ScNi$_{6}$Ge$_{4}$ in P$\bar{6}$m2, Si$_{\mathrm{Ge}}$ (9-fold site), 1/12 substitution / MACE-MPA-0 (machine-learned potential) / substitution energy -0.87 eV
Ti$_{8}$C$_{4}$N$_{3}$O in R$\bar{3}$m, Cl$_{\mathrm{C}}$ (site 1 of 2), 1/8 substitution / AM05 (remark: doubtful: it includes the strain energy of another functional's geometry) / substitution energy 2.93 eV
Ba2LaRuO6 in R-3, Cl_O defect, 1/18 substitution / hybrid DFT (HSE06) (remark: not the ground state; doubtful: it includes the strain energy of another functional's geometry) / substitution energy 1.40 eV
In$_{5}$Ga$_{2}$AsSb$_{6}$ in Cm, Al$_{\mathrm{Ga}}$ (next to 1 As and 3 Sb), 1/6 substitution / DFT (PBEsol) / substitution energy -0.05 eV
D022 Pd$_{3}$In, Sn$_{\mathrm{In}}$, 1/8 substitution / optPBE-vdW (remark: doubtful: it includes the strain energy of another functional's geometry) / substitution energy -0.15 eV
AgBi$_{3}$O$_{4}$Br$_{2}$ in Amm2, Sn$_{\mathrm{Bi}}$ (site 2 of 3), 1/9 substitution / PET-OMat-S+D3(BJ) (machine-learned potential) / substitution energy 0.40 eV
BaMgF4 in Cmcm, Au substituting for Mg, 1 in 4 / PBEsol+D3(BJ) (remark: doubtful: it includes the strain energy of another functional's geometry) / substitution energy 9.43 eV
WCrO$_{4}$ in Cmmm, Sb$_{\mathrm{W}}$, 1/4 substitution / r2SCAN+rVV10 (remark: not the ground state; doubtful: the cells may differ in a second way, such as a distortion that only some of them made, so their differences needn't come from the stated change) / substitution energy 1.96 eV
Al$_{8}$P$_{7}$As in Amm2, Ga$_{\mathrm{Al}}$ (site 6 of 6), 1/16 substitution / PET-OMat-S+D3(BJ) (machine-learned potential) / substitution energy 0.36 eV
ScFe$_{4}$Ga in F$\bar{4}$3m, W$_{\mathrm{Sc}}$, 1/4 substitution / r2SCAN+rVV10 (remark: doubtful: it includes the strain energy of another functional's geometry) / substitution energy 1.49 eV
Sc$_{4}$RuCu$_{2}$Ga in R$\bar{3}$m, Sn$_{\mathrm{Ga}}$, 1/4 substitution / hybrid DFT (HSE06) / substitution energy -0.03 eV
Ti5Ge3 in P-31m, Bi substituting for Ge, 1 in 18 / BEEF-vdW / substitution energy 2.03 eV
MnZn2O3 in Cc, Se substituting for O (site 1 of 3), 1 in 18 / hybrid DFT (HSE06) (remark: doubtful: it includes the strain energy of another functional's geometry) / substitution energy 2.49 eV
Sr$_{2}$MnGe$_{2}$O$_{7}$ in P$\bar{4}$2$_{1}$m, S$_{\mathrm{O}}$ (site 2 of 3), 1/28 substitution / hybrid DFT (HSE06) (remark: doubtful: it includes the strain energy of another functional's geometry) / substitution energy 1.96 eV
ScAu$_{2}$Zn in Fm$\bar{3}$m, Y$_{\mathrm{Sc}}$, 1/8 substitution / hybrid DFT (HSE06) / substitution energy -0.01 eV
PdNb$_{2}$S$_{4}$Se$_{2}$ in C2/m, Ga$_{\mathrm{Pd}}$, 1/5 substitution / rVV10 / substitution energy 0.45 eV